Calculated properties

According to LDA (VWN), a nanosheet of diindium monoxide (In2O) (two layers, turned 180°, In over In) has a density of electronic states g(E) within roughly 0.2 eV on either side of the Fermi level of 0.112 states/eV per atom.
According to HSE06, MgNbFeCo (P4/nmm) (1 + 1 superlattice) has a ΔHf of 0.32 eV atom⁻¹.
According to PET-MAD-S 1.6 (machine-learned potential), MgHf2C (R-3m) has a B0 of 89 GPa.
According to HSE06+D3(BJ), ordered ZrSSe0.75Te0.25 (P3m1) (remark: doubtful: it includes the strain energy of another functional's geometry) has a ΔHf of -1.61 eV atom⁻¹.